{"compound": "Zr3Ir2PdZnGa2", "space_group": "Amm2", "method": "r²SCAN", "mean atoms-in-molecules (AIM) basin volume for Zr [Å3]": 13.5, "mean atoms-in-molecules (AIM) basin volume for Ir [Å3]": 23.9, "mean atoms-in-molecules (AIM) basin volume for Pd [Å3]": 20.1, "mean atoms-in-molecules (AIM) basin volume for Zn [Å3]": 14.8, "mean atoms-in-molecules (AIM) basin volume for Ga [Å3]": 15.6}
{"compound": "Pt6Rh2Ru", "space_group": "C2/m", "method": "r²SCAN", "mean atoms-in-molecules (AIM) basin volume for Ru [Å3]": 13.1, "mean atoms-in-molecules (AIM) basin volume for Rh [Å3]": 13.6, "mean atoms-in-molecules (AIM) basin volume for Pt [Å3]": 15.5}
{"compound": "InSeS", "space_group": "P2_1/c", "method": "r2SCAN+rVV10", "mean atoms-in-molecules (AIM) basin volume for In [Å3]": 17.8, "mean atoms-in-molecules (AIM) basin volume for Se [Å3]": 30.1, "mean atoms-in-molecules (AIM) basin volume for S [Å3]": 29.5}
{"compound": "C16H34N6O4S2", "space_group": "P-1", "method": "r2SCAN+rVV10", "mean atoms-in-molecules (AIM) basin volume for C [Å3]": 7.9, "mean atoms-in-molecules (AIM) basin volume for H [Å3]": 5.8, "mean atoms-in-molecules (AIM) basin volume for O [Å3]": 12.6, "mean atoms-in-molecules (AIM) basin volume for N [Å3]": 14.2, "mean atoms-in-molecules (AIM) basin volume for S [Å3]": 30.6}
{"compound": "SnGa2In", "space_group": "P4/mmm", "method": "r²SCAN", "mean atoms-in-molecules (AIM) basin volume for In [Å3]": 23.1, "mean atoms-in-molecules (AIM) basin volume for Ga [Å3]": 20.6, "mean atoms-in-molecules (AIM) basin volume for Sn [Å3]": 25.6}
{"compound": "FeEuP2O7", "space_group": "P-1", "method": "r2SCAN+U", "mean atoms-in-molecules (AIM) basin volume for Eu [Å3]": 18.0, "mean atoms-in-molecules (AIM) basin volume for Fe [Å3]": 10.6, "mean atoms-in-molecules (AIM) basin volume for P [Å3]": 2.8, "mean atoms-in-molecules (AIM) basin volume for O [Å3]": 14.3}
{"compound": "Fe3VAs4", "space_group": "Pm", "method": "r²SCAN", "mean atoms-in-molecules (AIM) basin volume for V [Å3]": 10.1, "mean atoms-in-molecules (AIM) basin volume for Fe [Å3]": 11.0, "mean atoms-in-molecules (AIM) basin volume for As [Å3]": 18.6}
{"compound": "ZrRb2S4", "space_group": "Pbca", "method": "r2SCAN+rVV10", "mean atoms-in-molecules (AIM) basin volume for Rb [Å3]": 27.3, "mean atoms-in-molecules (AIM) basin volume for Zr [Å3]": 12.9, "mean atoms-in-molecules (AIM) basin volume for S [Å3]": 31.5}
{"compound": "CuPd4Ti", "space_group": "C2/m", "method": "r²SCAN", "mean atoms-in-molecules (AIM) basin volume for Ti [Å3]": 9.3, "mean atoms-in-molecules (AIM) basin volume for Pd [Å3]": 16.4, "mean atoms-in-molecules (AIM) basin volume for Cu [Å3]": 11.6}
{"compound": "Ru5Nb2MgB2", "space_group": "P4/mbm", "method": "r²SCAN", "mean atoms-in-molecules (AIM) basin volume for Mg [Å3]": 4.7, "mean atoms-in-molecules (AIM) basin volume for Nb [Å3]": 13.0, "mean atoms-in-molecules (AIM) basin volume for Ru [Å3]": 17.0, "mean atoms-in-molecules (AIM) basin volume for B [Å3]": 7.1}
{"compound": "W2V", "space_group": "Fmmm", "method": "r²SCAN", "mean atoms-in-molecules (AIM) basin volume for V [Å3]": 11.1, "mean atoms-in-molecules (AIM) basin volume for W [Å3]": 17.0}
{"compound": "LaBaSi", "space_group": "Pnma", "method": "r²SCAN", "mean atoms-in-molecules (AIM) basin volume for Ba [Å3]": 31.9, "mean atoms-in-molecules (AIM) basin volume for La [Å3]": 28.4, "mean atoms-in-molecules (AIM) basin volume for Si [Å3]": 41.3}
{"compound": "ZnHgCsF6", "space_group": "Imma", "method": "r²SCAN", "mean atoms-in-molecules (AIM) basin volume for Cs [Å3]": 39.1, "mean atoms-in-molecules (AIM) basin volume for Hg [Å3]": 16.6, "mean atoms-in-molecules (AIM) basin volume for Zn [Å3]": 7.8, "mean atoms-in-molecules (AIM) basin volume for F [Å3]": 15.4}
{"compound": "InNiY4", "space_group": "F-43m", "method": "r²SCAN", "mean atoms-in-molecules (AIM) basin volume for Y [Å3]": 21.4, "mean atoms-in-molecules (AIM) basin volume for Ni [Å3]": 32.1, "mean atoms-in-molecules (AIM) basin volume for In [Å3]": 37.0}
{"compound": "CrCoTeO6", "space_group": "P-31c", "method": "r2SCAN+U", "mean atoms-in-molecules (AIM) basin volume for Co [Å3]": 9.3, "mean atoms-in-molecules (AIM) basin volume for Cr [Å3]": 6.9, "mean atoms-in-molecules (AIM) basin volume for Te [Å3]": 8.5, "mean atoms-in-molecules (AIM) basin volume for O [Å3]": 11.9}
{"compound": "C4H9NOS2", "space_group": "P-1", "method": "r2SCAN+rVV10", "mean atoms-in-molecules (AIM) basin volume for C [Å3]": 8.3, "mean atoms-in-molecules (AIM) basin volume for H [Å3]": 5.7, "mean atoms-in-molecules (AIM) basin volume for O [Å3]": 16.0, "mean atoms-in-molecules (AIM) basin volume for N [Å3]": 9.5, "mean atoms-in-molecules (AIM) basin volume for S [Å3]": 25.7}
{"compound": "Ag4SBr2", "space_group": "P21/m", "method": "r2SCAN+rVV10", "mean atoms-in-molecules (AIM) basin volume for Ag [Å3]": 20.5, "mean atoms-in-molecules (AIM) basin volume for S [Å3]": 20.9, "mean atoms-in-molecules (AIM) basin volume for Br [Å3]": 31.0}
{"compound": "Sn3AgLa3", "space_group": "C2/m", "method": "r²SCAN", "mean atoms-in-molecules (AIM) basin volume for La [Å3]": 26.1, "mean atoms-in-molecules (AIM) basin volume for Ag [Å3]": 24.7, "mean atoms-in-molecules (AIM) basin volume for Sn [Å3]": 35.1}
{"compound": "AlAg2Sr", "space_group": "Pnma", "method": "r²SCAN", "mean atoms-in-molecules (AIM) basin volume for Sr [Å3]": 19.8, "mean atoms-in-molecules (AIM) basin volume for Ag [Å3]": 27.9, "mean atoms-in-molecules (AIM) basin volume for Al [Å3]": 16.2}
{"compound": "InAu2AgMg2Y3", "space_group": "Amm2", "method": "r²SCAN", "mean atoms-in-molecules (AIM) basin volume for Y [Å3]": 16.9, "mean atoms-in-molecules (AIM) basin volume for Mg [Å3]": 8.1, "mean atoms-in-molecules (AIM) basin volume for Ag [Å3]": 36.0, "mean atoms-in-molecules (AIM) basin volume for Au [Å3]": 37.5, "mean atoms-in-molecules (AIM) basin volume for In [Å3]": 27.2}
{"compound": "AuV2N", "space_group": "R-3m", "method": "r²SCAN", "mean atoms-in-molecules (AIM) basin volume for V [Å3]": 9.3, "mean atoms-in-molecules (AIM) basin volume for Au [Å3]": 21.0, "mean atoms-in-molecules (AIM) basin volume for N [Å3]": 9.8}
{"compound": "Ga4CuPt3Y2", "space_group": "P-4m2", "method": "r²SCAN", "mean atoms-in-molecules (AIM) basin volume for Y [Å3]": 15.6, "mean atoms-in-molecules (AIM) basin volume for Pt [Å3]": 25.4, "mean atoms-in-molecules (AIM) basin volume for Cu [Å3]": 15.1, "mean atoms-in-molecules (AIM) basin volume for Ga [Å3]": 14.6}
{"compound": "InAuAg2Ba", "space_group": "Imm2", "method": "r²SCAN", "mean atoms-in-molecules (AIM) basin volume for Ba [Å3]": 27.2, "mean atoms-in-molecules (AIM) basin volume for Ag [Å3]": 23.8, "mean atoms-in-molecules (AIM) basin volume for Au [Å3]": 28.4, "mean atoms-in-molecules (AIM) basin volume for In [Å3]": 23.9}
{"compound": "potassium hexafluorotitanate(IV)", "space_group": "P-3m1", "method": "r²SCAN", "mean atoms-in-molecules (AIM) basin volume for K [Å3]": 18.4, "mean atoms-in-molecules (AIM) basin volume for Ti [Å3]": 6.4, "mean atoms-in-molecules (AIM) basin volume for F [Å3]": 14.4}
{"compound": "Au5PdCa6", "space_group": "Cmmm", "method": "r²SCAN", "mean atoms-in-molecules (AIM) basin volume for Ca [Å3]": 13.7, "mean atoms-in-molecules (AIM) basin volume for Pd [Å3]": 30.6, "mean atoms-in-molecules (AIM) basin volume for Au [Å3]": 32.9}
{"compound": "RuTe2O6", "space_group": "P2_1/c", "method": "r²SCAN", "mean atoms-in-molecules (AIM) basin volume for Ru [Å3]": 10.5, "mean atoms-in-molecules (AIM) basin volume for Te [Å3]": 20.5, "mean atoms-in-molecules (AIM) basin volume for O [Å3]": 15.6}
{"compound": "La4B4Br5", "space_group": "C2/m", "method": "r2SCAN+rVV10", "mean atoms-in-molecules (AIM) basin volume for La [Å3]": 23.1, "mean atoms-in-molecules (AIM) basin volume for B [Å3]": 12.8, "mean atoms-in-molecules (AIM) basin volume for Br [Å3]": 36.7}
{"compound": "FeMnV6", "space_group": "I4/mmm", "method": "r²SCAN", "mean atoms-in-molecules (AIM) basin volume for V [Å3]": 12.2, "mean atoms-in-molecules (AIM) basin volume for Mn [Å3]": 14.5, "mean atoms-in-molecules (AIM) basin volume for Fe [Å3]": 15.0}
{"compound": "potassium hexachlorotantalate(IV)", "space_group": "Fm-3m", "method": "r2SCAN+rVV10", "mean atoms-in-molecules (AIM) basin volume for K [Å3]": 21.8, "mean atoms-in-molecules (AIM) basin volume for Ta [Å3]": 12.0, "mean atoms-in-molecules (AIM) basin volume for Cl [Å3]": 29.9}
{"compound": "Au2PdNiBa8", "space_group": "P2/m", "method": "r²SCAN", "mean atoms-in-molecules (AIM) basin volume for Ba [Å3]": 43.8, "mean atoms-in-molecules (AIM) basin volume for Ni [Å3]": 45.0, "mean atoms-in-molecules (AIM) basin volume for Pd [Å3]": 49.6, "mean atoms-in-molecules (AIM) basin volume for Au [Å3]": 54.7}
{"compound": "CdHgRbBr5", "space_group": "C2/c", "method": "r2SCAN+rVV10", "mean atoms-in-molecules (AIM) basin volume for Rb [Å3]": 29.0, "mean atoms-in-molecules (AIM) basin volume for Hg [Å3]": 26.5, "mean atoms-in-molecules (AIM) basin volume for Cd [Å3]": 17.4, "mean atoms-in-molecules (AIM) basin volume for Br [Å3]": 38.8}
{"compound": "Na2N2H18B12", "space_group": "P-3m1", "method": "r2SCAN+rVV10", "mean atoms-in-molecules (AIM) basin volume for Na [Å3]": 10.1, "mean atoms-in-molecules (AIM) basin volume for B [Å3]": 6.8, "mean atoms-in-molecules (AIM) basin volume for N [Å3]": 19.4, "mean atoms-in-molecules (AIM) basin volume for H [Å3]": 9.0}